Simulation summary

[r2SCAN] Ga4Pd4Sr3 (space group I-43m): unscreened Drude plasma energy = 2.78 eV, energy of the lowest-lying plasmon = 10.45 eV, LSPR quality factor −ε′/ε″ (λ = 633 nm) = 1.0, absorptance averaged over the solar spectrum in the opaque limit = 37 %, luminous transmittance T_lum for a 10 nm thin film = 48 %, average interband contribution to Im(ε) in the 800–2500 nm range = 51
[r2SCAN] CuPtTi (space group Cmcm): unscreened Drude plasma energy = 4.04 eV, smallest eigenvalue of the unscreened plasma frequency tensor = 2.46 eV, energy of the lowest-lying plasmon = 14.08 eV, absorptance averaged over the solar spectrum in the opaque limit = 46 %, luminous transmittance T_lum for a 10 nm thin film = 19 %, hyperbolic spectral bandwidth Δ(ħω) = 0.00 eV